{"formula": "CH6N3O4Re", "sg": "P-1", "case": "at 4 GPa", "xc": "HSE06+D3(BJ)", "strong optical absorption onset E_onset at 10 μm⁻¹ [eV]": 5.489, "589 nm reflectivity [%]": 10.03, "refractive index at a wavelength of 589 nm": 1.927, "imaginary part of the refractive index at 589 nm": 0.000, "refractive index at a wavelength of 193 nm": 1.810, "imaginary part of the refractive index at 193 nm": 1.045}
{"formula": "BaGeAs2O8", "sg": "C2/m", "case": "(001) in-plane biaxial strain of -1.6%", "xc": "HSE12", "strong optical absorption onset E_onset at 10 μm⁻¹ [eV]": 7.025, "589 nm reflectivity [%]": 7.106, "refractive index at a wavelength of 589 nm": 1.727, "imaginary part of the refractive index at 589 nm": 0.000, "refractive index at a wavelength of 193 nm": 1.997, "imaginary part of the refractive index at 193 nm": 0.050}
{"formula": "indium selenide chloride", "sg": "Pmmn", "xc": "HSE06+D3", "strong optical absorption onset E_onset at 10 μm⁻¹ [eV]": 3.411, "589 nm reflectivity [%]": 17.96, "refractive index at a wavelength of 589 nm": 2.470, "imaginary part of the refractive index at 589 nm": 0.040, "refractive index at a wavelength of 193 nm": 2.112, "imaginary part of the refractive index at 193 nm": 1.320}
{"formula": "YAlPAs", "sg": "Cm", "xc": "r²SCAN", "strong optical absorption onset E_onset at 10 μm⁻¹ [eV]": 1.791, "589 nm reflectivity [%]": 37.94, "refractive index at a wavelength of 589 nm": 4.068, "imaginary part of the refractive index at 589 nm": 0.731, "refractive index at a wavelength of 193 nm": 1.626, "imaginary part of the refractive index at 193 nm": 2.318}
{"formula": "CdBeTiSe4", "sg": "I-4", "xc": "GGA-PBEsol", "strong optical absorption onset E_onset at 10 μm⁻¹ [eV]": 1.861, "589 nm reflectivity [%]": 37.81, "refractive index at a wavelength of 589 nm": 3.831, "imaginary part of the refractive index at 589 nm": 1.141, "refractive index at a wavelength of 193 nm": 2.094, "imaginary part of the refractive index at 193 nm": 1.789}
{"formula": "Ga5H9", "sg": "I4mm", "case": "under 2 GPa", "xc": "HSEsol", "strong optical absorption onset E_onset at 10 μm⁻¹ [eV]": 3.444, "589 nm reflectivity [%]": 17.09, "refractive index at a wavelength of 589 nm": 2.410, "imaginary part of the refractive index at 589 nm": 0.000, "refractive index at a wavelength of 193 nm": 1.846, "imaginary part of the refractive index at 193 nm": 1.583}
{"formula": "hexagonal SrNiO3", "sg": "P63/mmc", "xc": "GW (G0W0@HSE06)", "strong optical absorption onset E_onset at 10 μm⁻¹ [eV]": 4.427, "589 nm reflectivity [%]": 16.40, "refractive index at a wavelength of 589 nm": 2.361, "imaginary part of the refractive index at 589 nm": 0.000, "refractive index at a wavelength of 193 nm": 1.177, "imaginary part of the refractive index at 193 nm": 1.449}
{"formula": "BTe", "sg": "P-3m1", "xc": "HSE06+D3(BJ)", "strong optical absorption onset E_onset at 10 μm⁻¹ [eV]": 3.586, "589 nm reflectivity [%]": 25.91, "refractive index at a wavelength of 589 nm": 3.074, "imaginary part of the refractive index at 589 nm": 0.000, "refractive index at a wavelength of 193 nm": 2.015, "imaginary part of the refractive index at 193 nm": 2.828}
{"formula": "lead titanate", "sg": "R3c", "xc": "HSE", "strong optical absorption onset E_onset at 10 μm⁻¹ [eV]": 4.210, "589 nm reflectivity [%]": 20.46, "refractive index at a wavelength of 589 nm": 2.652, "imaginary part of the refractive index at 589 nm": 0.000, "refractive index at a wavelength of 193 nm": 2.374, "imaginary part of the refractive index at 193 nm": 1.722, "measured": "PbTiO3 (P4mm): refractive index 2.6977 (at 589 nm)"}
{"formula": "Cu2ZnSiSe4", "sg": "Pmn21", "xc": "r²SCAN", "strong optical absorption onset E_onset at 10 μm⁻¹ [eV]": 2.566, "589 nm reflectivity [%]": 27.21, "refractive index at a wavelength of 589 nm": 3.162, "refractive index at a wavelength of 193 nm": 2.255, "imaginary part of the refractive index at 193 nm": 1.979}
{"formula": "KBiSn2O6", "sg": "R3", "xc": "HSE", "strong optical absorption onset E_onset at 10 μm⁻¹ [eV]": 4.539, "589 nm reflectivity [%]": 11.90, "refractive index at a wavelength of 589 nm": 2.053, "imaginary part of the refractive index at 589 nm": 0.000, "refractive index at a wavelength of 193 nm": 2.223, "imaginary part of the refractive index at 193 nm": 0.787}
{"formula": "MgIn2SnO6", "sg": "P-3m1", "case": "in the unit cell of MgGa2SnO6", "xc": "r²SCAN+D3(BJ)", "strong optical absorption onset E_onset at 10 μm⁻¹ [eV]": 3.246, "589 nm reflectivity [%]": 13.81, "refractive index at a wavelength of 589 nm": 2.163, "imaginary part of the refractive index at 589 nm": 0.184, "refractive index at a wavelength of 193 nm": 2.028, "imaginary part of the refractive index at 193 nm": 0.538}
{"formula": "HgBrI", "sg": "Cmc21", "case": "under 1 GPa", "xc": "r²SCAN+D3(BJ)", "strong optical absorption onset E_onset at 10 μm⁻¹ [eV]": 2.892, "589 nm reflectivity [%]": 19.38, "refractive index at a wavelength of 589 nm": 2.572, "imaginary part of the refractive index at 589 nm": 0.001, "refractive index at a wavelength of 193 nm": 1.761, "imaginary part of the refractive index at 193 nm": 1.331}
{"formula": "PtC2O4", "sg": "P21/c", "xc": "r²SCAN", "strong optical absorption onset E_onset at 10 μm⁻¹ [eV]": 1.837, "589 nm reflectivity [%]": 21.00, "refractive index at a wavelength of 589 nm": 2.078, "imaginary part of the refractive index at 589 nm": 1.024, "refractive index at a wavelength of 193 nm": 2.026, "imaginary part of the refractive index at 193 nm": 0.913}
{"formula": "MgLa2HfO6", "sg": "R3", "xc": "GGA-PBEsol", "strong optical absorption onset E_onset at 10 μm⁻¹ [eV]": 4.843, "589 nm reflectivity [%]": 15.36, "refractive index at a wavelength of 589 nm": 2.289, "imaginary part of the refractive index at 589 nm": 0.000, "refractive index at a wavelength of 193 nm": 2.635, "imaginary part of the refractive index at 193 nm": 0.893}
{"formula": "Rb2NaCoH6", "sg": "P-3m1", "case": "[0001]–[1-100] shear strain: +3.6%", "xc": "rMS-RPBEl", "strong optical absorption onset E_onset at 10 μm⁻¹ [eV]": 4.502, "589 nm reflectivity [%]": 7.094, "refractive index at a wavelength of 589 nm": 1.726, "imaginary part of the refractive index at 589 nm": 0.000, "refractive index at a wavelength of 193 nm": 1.247, "imaginary part of the refractive index at 193 nm": 0.550}